crystal & case & method & remark & binding energy E_b of the germanium 3d5/2 level with respect to the vacuum level of the surface without adsorbates (calibrated to one measured line) [eV] & ΔE_B(Ge 3d5/2) relative to the substrate line [eV] & initial-state component of the Ge 3d5/2 binding energy shift with respect to the substrate line [eV] & relaxation contribution to the Ge 3d5/2 chemical shift with respect to the substrate peak [eV] \\
\hline
adsorbate-free Ge(100) with buckled Ge-Ge dimers in a p(2×2) arrangement & surface Ge atom (bonded to 4 Ge, and to Al of the adsorbate; 1.6 Å below the adsorbate-free surface's top heavy atom) beside intact adsorbed AlMe3, adsorption density 0.78 nm⁻² & r2SCAN ΔSCF on r2SCAN+rVV10 geometries & its lab check passed, but had no case like this; a 3p hole stands in for the 3d one; at best metastable, as a reacted form is lower & 34.00 & 0.20 & 0.24 & -0.04 \\